Simulation summary

Q: What does GGA-PBEsol give for ScMgAg2Au3 in C2, #5?
A: The lowest zone-centre optic mode frequency (negative when imaginary) is 48.99 cm⁻¹.

Task: estimate the EV93 result for RaCr2Bi2 in I4/mmm, #139.
Answer: magnetic moment 0.00 μB/atom

Q: What does r²SCAN+D3(BJ) give for Pt5PdS12 in C2/m, #12 (+0.8% uniaxial strain along [100]) (remark: doubtful)?
A: The harmonic average of the effective mass of holes over crystal directions is 1.676 m_e.

Q: What does r2SCAN meta-GGA give for MnRhPtNi in Pmmm, #47?
A: The mean density of states in a window of roughly ±0.2 eV centred on E_F is 1.013 states/eV per atom, the average electron speed at the Fermi level is 3.141 10⁵ m/s, the spin polarisation near the Fermi level is 8.42 % and the maximum atom-resolved spin moment is 3.744 Bohr magnetons.

Task: estimate the r2SCAN meta-GGA result for Pd8Cu in I4/mmm, #139.
Answer: volume 14.6 Å³/atom

Q: What does SCAN give for CsIrS2 in P6_3/mmc, #194?
A: The formation enthalpy is -0.79 eV/atom.

Q: What does r²SCAN+D3(BJ) give for CdI2-type tin diselenide (+0.75% biaxial strain in the (10-10) plane)?
A: The electron band mass is 0.34 m_e.
As measured, unstrained SnSe2 (trigonal, P-3m1) has an electron mass of 0.4 m_e.

Task: estimate the r2SCAN meta-GGA result for BaSrPbRuO6 in F-43m, #216 (remark: not the ground state).
Answer: magnetic moment 0.32 μB/atom